DFT results

Formula & Space group & Method & Drude plasma frequency [eV] & r.m.s. Fermi speed [×10⁵ m/s] & Electrical resistivity times electron MFP [×10⁻¹⁶ Ω m²] & Smallest principal plasma frequency [eV] & ω$_{p}$,max [eV] & ρλ along the most favorable axis [×10⁻¹⁶ Ω m²] \\
\hline
monoclinic PdPt$_{3}$Zn & P2$_{1}$/m & r2SCAN & 2.96 & 2.11 & 13.9 & 2.61 & 3.28 & 11.3 \\
tetragonal Sc$_{4}$Ir$_{3}$Pd & P4/mmm & r2SCAN & 4.42 & 6.38 & 17.4 & 3.03 & 6.33 & 9.14 \\
orthorhombic La$_{5}$PdAg$_{2}$ & Pbam & r2SCAN & 2.15 & 2.17 & 24.8 & 1.79 & 2.49 & 19.9 \\
Sr12Ag5In & Immm & r2SCAN & 1.63 & 2.55 & 51.1 & 1.48 & 1.74 & 46.8 \\
monoclinic La$_{4}$As$_{2}$TeSe & P2/m & r2SCAN+rVV10 & 3.66 & 6.09 & 23.3 & 3.47 & 3.83 & 21.7 \\
hexagonal YIr$_{3}$Si$_{2}$ & P6/mmm & r2SCAN & 5.47 & 8.02 & 14.5 & 3.43 & 8.14 & 7.40 \\
orthorhombic La$_{2}$RuC$_{4}$ & Ibam & r2SCAN & 1.74 & 3.48 & 60.8 & 1.06 & 2.54 & 31.6 \\
orthorhombic Sc$_{2}$Ni$_{3}$Ge$_{4}$ & Cmce & r2SCAN & 3.28 & 3.43 & 16.8 & 3.12 & 3.37 & 15.8 \\